Calculated properties

Within DFT-HSE06, thallium bismuth ditelluride (R3m, rhombohedral) is found to have a calculated direct band gap of 0.917 eV. Within B3LYP, Ba2SrCl6 (P-62m) (+1.5% shear strain between [1-100] and [0001]) is found to have a calculated direct band gap of 6.097 eV. TiSiN2O (Cc) was studied in LDA+U, where its calculated direct band gap equals 2.457 eV. Within DFT-r2SCAN, Ba2ZnO2I2 (C2/m) is found to have a calculated direct band gap of 4.202 eV. Within GW (G₀W₀@r²SCAN), Al3P2Sb (I-4m2) (+2% uniaxial strain along [001], other dimensions held) is found to have a calculated direct band gap of 2.024 eV. Within DFT-HSE06, NaCdP (F-43m, cubic) (on the lattice of NaCdAs) is found to have a calculated direct band gap of 0.563 eV. Within TASK, MgAl2Te4 (R-3m) is found to have a calculated direct band gap of 2.190 eV. Sc3AlN4 (C2/m) was studied in LC-ωPBE, where its calculated direct band gap equals 7.439 eV. Within DFT-HSE06, Cd6Zn2SSe7 (P3m1, trigonal) is found to have a calculated direct band gap of 1.603 eV and a harmonic average of the effective mass of holes over crystal directions of 0.381 m0. BaGaAs (P3m1, trigonal) (on the lattice of BaGaSb) was studied in DFT-HSE06, where its calculated direct band gap equals 1.122 eV. Within DD-PBE0, HgZn2Te3 (P3m1, trigonal) (+3.6% shear strain between [1-100] and [11-20]) is found to have a calculated direct band gap of 0.681 eV. Within LMBJ, BeCdSi2P4 (I-4) is found to have a calculated direct band gap of 2.026 eV.